Ga1 In3 S2 Se2 in P3m1, no. 156 (-1.2% (0001) biaxial strain) was studied in PBE+D3(BJ), where its directional harmonic mean hole mass ⟨1/mh*⟩⁻¹ equals 0.271 m0, its strain energy Es equals 2.584 meV atom⁻¹ and its average in-plane stress (σxx + σyy)/2 (tensile > 0) equals -1.155 GPa.

Within GGA-PBEsol, La-123 (LaBa2Cu3O7) is found to have a ΔHf of -1.91 eV atom⁻¹.

Within AM05, O5 Sb1 Ta1 in P2/m, no. 10 is found to have a calculated VBM–CBM gap of 0.47 eV.

KCr2O4 in Pnma was studied in PBE+U, where its volume per atom equals 11.4 A^3/atom.

As1 B1 in P63/mmc, no. 194 (+1% (0001) biaxial strain, out-of-plane dimension fixed) was studied in r²SCAN (remark: doubtful: the gap is so narrow that the bands may be crossed or inverted), where its calculated VBM–CBM gap equals 0.08 eV. Experiment gives unstrained As1 B1 (zincblende, F-43m) a band gap of 1.82 eV.

2H-WS2 in P63/mmc (-0.75% uniaxial strain along [11-20]) was studied in GFN1-xTB (tight binding) (remark: doubtful: it relaxed to a cell whose proportions differ from the given one's by over 8%), where its lowest zone-center optical phonon frequency (negative if imaginary) equals 22.31 cm-1.

Within HSE06@PBE, 6H-SiC in P63mc, no. 186 is found to have a calculated VBM–CBM gap of 2.94 eV. In the lab, it shows a band gap of 2.86 eV (α (mainly 6H), 298 K).

Within PBE+D3(BJ), Ge1 O6 Si2 in C2, no. 5 is found to have a calculated VBM–CBM gap of 4.56 eV.